The (110) surface plane of orthorhombic Hf2MoPtSi2 (Pmc21, No. 26) (10.1 Å slab) was studied in HSE06, where its density of states within about 0.2 eV of the Fermi level equals 0.416 states/eV per atom.
Within PBEsol, the (001) surface plane of orthorhombic CaGeMg (Pnma, No. 62) (8.3 Å slab) (remark: doubtful: the gap is so narrow that the bands may be crossed or inverted) is found to have a computed smallest direct gap of 0.027 eV.
Within PBEsol+DMFT, the (001) surface of LaFeF6 (Fm-3m) (12.8 Å film) is found to have a largest lasting moment of a d shell in the paramagnet of 4.812 μB and a largest instantaneous moment of a d shell of 4.830 μB.
A neutral Pd-on-Sc antisite in MgScPdNi (F-43m) (32-atom cell, from the pure elements) was studied in GAM, where its formation energy equals 0.6 eV.
Within LDA, the (10-11) surface of SrAg2Te2 (P-3m1) (3.5 Å film) is found to have an ionization potential of 4.3 eV.
Within MS1, a Hg atom occupying an Au lattice site (4-fold site) in tetragonal Au3Ba2PdZn4 (P-4m2, No. 115) (substituted fraction x = 1/12) is found to have a density of states within about 0.4 eV of the Fermi level of 0.466 states/eV per atom.
monoclinic MgPb2SnTe4 (P2/m, No. 10) was studied in Hartree-Fock, where its computed widest gap near the Fermi level equals 4.907 eV and its computed gap between filled and empty levels equals 4.907 eV.
Within r2SCAN, a neutral vacant Au site in tetragonal As4AuLa2Ni3 (P-4m2, No. 115) (calculated in a cell of 40 atoms) is found to have a mean outward shift of the defect site's first shell of neighbours of -0.161 Å and a largest shift of a host atom of 0.163 Å.
Within r²SCAN+SOC, the neutral N self-interstitial in monoclinic CHf8N7 (P2/m, No. 10) (calculated in a cell of 32 atoms) is found to have a density of states within about 0.4 eV of the Fermi level of 0.209 states/eV per atom.
Within PBEsol, orthorhombic AuCuMg3Y2 (Amm2, No. 38) is found to have a density of states within about 0.4 eV of the Fermi level of 0.641 states/eV per atom, a highest zone-centre vibration of the computed cell of 235.6 cm⁻¹ and an energy of mixing from Mg3Y2Cu2 and Mg3Y2Au2 in the Cmmm structure of -2.726 meV/atom.
The (110) surface plane of tetragonal aluminum monoxycarbide (Al2CO) (I-42d, No. 122) (7.8 Å slab) was studied in LAK (remark: doubtful: it includes the strain energy of another functional's geometry), where its surface energy equals 2.0 J/m2.
Within HSE06, Co substituting for Pt (3-fold site) in Pt2S3 (R-3m) (1 in 12) is found to have a density of states within about 0.4 eV of the Fermi level of 0.181 states/eV per atom.